Relaxed structures from a DFT study of NiCp2 adsorbed on bare Cu(111)

They can include metastable forms and reference structures, such as a clean host or a free molecule. Learned potentials proposed many of the starting structures, and made any amorphous part.

A slab (C10Cu64H10Ni, net moment 1.6 μB), relaxed in r2SCAN+rVV10 with the first 32 atoms held:
85
Lattice="10.07 0 0 -5.035 8.7209 0 0 0 27" pbc="T T F"
Cu 0 1.454 5
Cu 2.518 1.454 5
Cu 5.035 1.454 5
Cu 7.553 1.454 5
Cu -1.259 3.634 5
Cu 1.259 3.634 5
Cu 3.776 3.634 5
Cu 6.294 3.634 5
Cu -2.518 5.814 5
Cu 0 5.814 5
Cu 2.518 5.814 5
Cu 5.035 5.814 5
Cu -3.776 7.994 5
Cu -1.259 7.994 5
Cu 1.259 7.994 5
Cu 3.776 7.994 5
Cu 1.259 0.727 7.056
Cu 3.776 0.727 7.056
Cu 6.294 0.727 7.056
Cu 8.811 0.727 7.056
Cu 0 2.907 7.056
Cu 2.518 2.907 7.056
Cu 5.035 2.907 7.056
Cu 7.553 2.907 7.056
Cu -1.259 5.087 7.056
Cu 1.259 5.087 7.056
Cu 3.776 5.087 7.056
Cu 6.294 5.087 7.056
Cu -2.518 7.267 7.056
Cu 0 7.267 7.056
Cu 2.518 7.267 7.056
Cu 5.035 7.267 7.056
Cu 2.477 0.014 9.117
Cu 4.995 0.022 9.099
Cu 7.514 0.025 9.087
Cu 10.034 0.02 9.101
Cu 1.221 2.202 9.093
Cu 3.739 2.201 9.096
Cu 6.258 2.201 9.09
Cu 8.77 2.201 9.088
Cu -0.038 4.38 9.092
Cu 2.479 4.382 9.098
Cu 4.998 4.381 9.095
Cu 7.514 4.383 9.099
Cu -1.301 6.565 9.111
Cu 1.222 6.562 9.092
Cu 3.738 6.562 9.093
Cu 6.26 6.568 9.114
Cu -0.059 1.495 11.117
Cu 2.469 1.497 11.115
Cu 4.994 1.489 11.121
Cu 7.503 1.481 11.13
Cu -1.304 3.653 11.123
Cu 1.21 3.661 11.136
Cu 3.726 3.661 11.136
Cu 6.243 3.652 11.122
Cu -2.563 5.82 11.141
Cu -0.032 5.831 11.114
Cu 2.468 5.84 11.136
Cu 4.971 5.831 11.113
Cu -1.284 8.028 11.148
Cu 1.221 8.022 11.121
Cu 3.71 8.023 11.117
Cu -3.852 8.034 11.157
C -3.805 7.824 13.743
H 2.463 0.973 13.774
H 5.98 5.604 13.843
C -3.418 6.449 13.798
C -1.995 6.391 13.832
C -1.497 7.73 13.802
H 5.253 8.2 13.782
C -2.616 8.613 13.757
H -1.398 5.494 13.901
H -0.459 8.022 13.867
Ni -2.707 7.442 15.58
H 1.588 0.957 17.248
C -3.974 7.509 17.319
H 5.018 7.52 17.264
C -3.125 8.65 17.311
H 4.136 0.1 17.361
H 6.573 5.328 17.386
H -0.93 6.132 17.446
C -3.152 6.351 17.383
C -1.796 6.775 17.415
C -1.779 8.196 17.369
